DFT results

[r²SCAN] Ag2ZnSnTe4 in I-4, +1.5% biaxial strain in the (001) plane: theoretical smallest direct gap = 0.388 eV
[GGA-PBEsol] K2NaNbSe4 (potassium sodium niobium selenide) in No. 121: bulk modulus K = 18 GPa